DFT results

[PBEsol on rescaled r2SCAN geometries] CoSi2 (Fm-3m), free-standing 0.71 nm thick (100) film, 5 atomic layers, both faces Si-terminated, with 7.1 N atoms/nm² adsorbed in an ordered layer on the top face, 300 K, current along [001] (remark: not checked against measurements): G_ball/W = 5.35 G₀/nm, G_ballistic/A = 0.585 ×10¹⁵ S/m², bulk-normalized ballistic conductance per area = 0.726, conductivity normalised by its bulk value at the same constant τ = 0.495, G_bal/G_bal,clean along the same crystal direction = 0.717
[RPBE on rescaled r2SCAN geometries] cubic Mo (Im-3m), unsupported 1.1-nm-thick nanosheet with (100) faces, made, 7 atomic layers, with 10.1 N atoms/nm² adsorbed in an ordered layer on the top face, 300 K, current along [011] (remark: not checked against measurements): G_ball/W = 11.5 G₀/nm, G_ballistic/A = 0.805 ×10¹⁵ S/m², bulk-normalized ballistic conductance per area = 0.689, conductivity normalised by its bulk value at the same constant τ = 0.326, majority-spin fraction of the ballistic conductance = 54 %
[PBEsol on rescaled r2SCAN geometries] cubic Al3Sc intermetallic (Pm-3m), unsupported 1.3-nm-thick nanosheet with (110) faces, made, 9 atomic layers, both faces Al-terminated, 300 K, current along [001] (remark: not checked against measurements): Sharvin conductance per unit width with EF shifted by -0.2 eV = 10.3 G₀/nm, Sharvin conductance per unit width with EF shifted by -0.1 eV = 11.3 G₀/nm, Sharvin conductance per unit width with EF shifted by +0.1 eV = 9.83 G₀/nm, Sharvin conductance per unit width with EF shifted by +0.2 eV = 8.91 G₀/nm
[r2SCAN] MoP (P-6m2), free-standing 0.49 nm thick (11-20) film, 3 atomic layers, 300 K, current along [1-100] (remark: not checked against measurements): G_ball/W = 2.21 G₀/nm, G_ballistic/A = 0.354 ×10¹⁵ S/m², bulk-normalized ballistic conductance per area = 0.596, conductivity normalised by its bulk value at the same constant τ = 0.322
[r2SCAN] cubic titanium nitride (TiN) (Fm-3m), unsupported 0.75-nm-thick nanosheet with (110) faces, made, 5 atomic layers, 300 K, current along [1-10] (remark: not checked against measurements): Sharvin conductance per unit width with EF shifted by -0.2 eV = 8.07 G₀/nm, Sharvin conductance per unit width with EF shifted by -0.1 eV = 8.05 G₀/nm, Sharvin conductance per unit width with EF shifted by +0.1 eV = 9.20 G₀/nm, Sharvin conductance per unit width with EF shifted by +0.2 eV = 8.99 G₀/nm
[r2SCAN] cubic nickel silicide (NiSi2) (Fm-3m), unsupported 4.04-nm-thick nanosheet with (111) faces, made, 39 atomic layers, both faces Si-terminated and cut 0.78 Å above the next Ni layer, 300 K, current along [10-1] (remark: not checked against measurements): G_ball/W = 24.7 G₀/nm, G_ballistic/A = 0.474 ×10¹⁵ S/m², bulk-normalized ballistic conductance per area = 0.860, conductivity normalised by its bulk value at the same constant τ = 0.710
[PBEsol on rescaled r2SCAN geometries] cubic RuAl intermetallic (Pm-3m), unsupported 0.63-nm-thick nanosheet with (110) faces, made, 3 atomic layers, with 7.9 H atoms/nm² adsorbed in an ordered layer on the top face, 300 K, current along [1-10] (remark: not checked against measurements; functionals differ widely on its moments): G_ball/W = 6.12 G₀/nm, G_ballistic/A = 0.751 ×10¹⁵ S/m², bulk-normalized ballistic conductance per area = 0.548, conductivity normalised by its bulk value at the same constant τ = 0.419, G_bal/G_bal,clean along the same crystal direction = 0.824
[PBEsol] cubic Pt (Fm-3m), unsupported 1.76-nm-thick nanosheet with (100) faces, made, 9 atomic layers, 300 K, current along [001] (remark: not checked against measurements): Sharvin conductance per unit width with EF shifted by -0.2 eV = 41.0 G₀/nm, Sharvin conductance per unit width with EF shifted by -0.1 eV = 39.7 G₀/nm, Sharvin conductance per unit width with EF shifted by +0.1 eV = 33.0 G₀/nm, Sharvin conductance per unit width with EF shifted by +0.2 eV = 29.5 G₀/nm
[r2SCAN] Nb (Im-3m), free-standing 0.23 nm thick (110) film, 1 atomic layer, 300 K, current along [001] (remark: not checked against measurements): Sharvin conductance per unit width with EF shifted by -0.2 eV = 7.65 G₀/nm, Sharvin conductance per unit width with EF shifted by -0.1 eV = 7.77 G₀/nm, Sharvin conductance per unit width with EF shifted by +0.1 eV = 8.23 G₀/nm, Sharvin conductance per unit width with EF shifted by +0.2 eV = 8.57 G₀/nm
[PBEsol on rescaled r2SCAN geometries] hexagonal palladium silicide (Pd2Si) (P-62m), unsupported 1.12-nm-thick nanosheet with (10-10) faces, made, 14 atomic layers, both faces Pd-terminated and cut 0.34 Å above the next Si layer, 300 K, current along [0001] (remark: not checked against measurements): Sharvin conductance per unit width with EF shifted by -0.2 eV = 5.59 G₀/nm, Sharvin conductance per unit width with EF shifted by -0.1 eV = 4.54 G₀/nm, Sharvin conductance per unit width with EF shifted by +0.1 eV = 5.86 G₀/nm, Sharvin conductance per unit width with EF shifted by +0.2 eV = 5.74 G₀/nm
[RPBE on rescaled r2SCAN geometries] cubic Al (Fm-3m), unsupported 2.99-nm-thick nanosheet with (111) faces, made, 13 atomic layers, 300 K, current along [10-1] (remark: not checked against measurements): Sharvin conductance per unit width with EF shifted by -0.2 eV = 47.5 G₀/nm, Sharvin conductance per unit width with EF shifted by -0.1 eV = 45.0 G₀/nm, Sharvin conductance per unit width with EF shifted by +0.1 eV = 46.3 G₀/nm, Sharvin conductance per unit width with EF shifted by +0.2 eV = 48.3 G₀/nm
[r2SCAN] NbAs (I41md), free-standing 0.68 nm thick (112) film, 6 atomic layers, unlike faces with the top one Nb-terminated, 300 K, current along [11-1] (remark: not checked against measurements; magnetic here, unlike the bulk, perhaps spuriously; functionals differ widely on its moments): Sharvin conductance per unit width with EF shifted by -0.2 eV = 2.01 G₀/nm, Sharvin conductance per unit width with EF shifted by -0.1 eV = 1.39 G₀/nm, Sharvin conductance per unit width with EF shifted by +0.1 eV = 1.28 G₀/nm, Sharvin conductance per unit width with EF shifted by +0.2 eV = 2.06 G₀/nm